Calculated properties

We ran HSE on PtSiS [Pca21] and found that its total magnetic moment per atom is 0.0 Bohr magnetons per atom.